crystal	system	theory	remark	bond length averaged over the stretching bonds [Å]
α-cristobalite SiO2(101) with 4.9 single silanols per nm²	band of the symmetric N-H stretch of NH2 bonded to Hf (one mode per cell) at the reacting site after the step O-HfCl3* + NH3 → O-HfCl2(NH2)* + HCl (earlier: HfCl4 binds at O-H and loses Cl as HCl), 1.6 nm² cell	GGA-PBEsol	the product may have lower forms	1.025
Si(100)-(2×1), with one H on each dimer atom	band of the Si-C stretch of CH2 bonded to C and Si (mixed with the skeletal bend at Si bonded to C, two Cl and Si; one mode per cell) at the reacting site after the step Si-H* + Si(nPr)Cl3 → Si-Si(nPr)Cl2* + HCl, 1.2 nm² cell	rev-vdW-DF2	the product may have lower forms	1.873